{"compound": "C vacancy near the interface of SiO2 on 4H-SiC(11-20)", "system": "3.8 Å into the 4H-SiC from interface 1, at a site bonded to 4 Si", "method": "TASK", "remark": "one site in one model; the same calculation in HSE06 missed its lab check", "trap energy ET − EV for the +2/+1 transition, with EV of 4H-SiC [eV]": 1.30, "trap energy ET − EV for the +1/0 transition, with EV of 4H-SiC [eV]": 1.46, "trap energy ET − EV for the 0/-2 transition, with EV of 4H-SiC [eV]": 2.51}